DFT results

[DFT-PBEsol] NaH6TeO6F (R3, No. 146), -2.4% uniaxial strain along [0001], other dimensions held (remark: doubtful): hole eff. mass (directional harmonic avg.) = 5.047 mₑ
[WC] Sc3Al2InN6 (P-1), P-1 order with 43% unlike pairs: hole eff. mass (directional harmonic avg.) = 0.488 mₑ
[DFT-PBE] LaYAl2O6 (P4/mmm): hole eff. mass (directional harmonic avg.) = 0.823 mₑ
[DFT (LDA)] ordered Cd0.2Zn0.8Se (I-4m2, No. 119), -2.4% biaxial strain in the (001) plane: hole eff. mass (directional harmonic avg.) = 0.187 mₑ, ΔE vs. the undeformed cell = 6.566 meV/atom, mean in-plane stress σ_∥ (positive = tensile) = -1.986 GPa
[RPBE] MgInAlO4 (R3m, No. 160), at 1.5 GPa: hole eff. mass (directional harmonic avg.) = 2.586 mₑ
[WC] HfSiO4 (P-42_1m, No. 113), at 5 GPa: hole eff. mass (directional harmonic avg.) = 2.119 mₑ
[PBE+D3(BJ)] Na2H3CO4F (P21/m), +2% biaxial strain in the (010) plane (remark: doubtful): hole eff. mass (directional harmonic avg.) = 6.339 mₑ
[DFT-PBE] BaCaTi2O6 (P4mm, No. 99), +2% uniaxial strain along [110], other dimensions held (remark: doubtful): hole eff. mass (directional harmonic avg.) = 1.642 mₑ
[PW91] Ta2O5 (Pmm2), +3.6% biaxial strain in the (001) plane: hole eff. mass (directional harmonic avg.) = 1.940 mₑ
[WC] Ga2AlPAs2 (C2, No. 5): hole eff. mass (directional harmonic avg.) = 0.176 mₑ
[DFT-PBEsol] GaAlS3 (Cc), +0.75% biaxial strain in the (001) plane: hole eff. mass (directional harmonic avg.) = 1.248 mₑ, ΔE vs. the undeformed cell = 0.362 meV/atom, mean in-plane stress σ_∥ (positive = tensile) = 0.476 GPa
[DFT-PBEsol] Y3In2N5 (R-3m, No. 166): hole eff. mass (directional harmonic avg.) = 0.432 mₑ